Calculated properties

Cl diffusion in bulk Ru by DFT-r2SCAN (remark: this method missed its lab check) → migration energy of the substitutional chlorine–ruthenium vacancy complex 2.97 eV, migration barrier of the Cl interstitial or interstitialcy 0.89 eV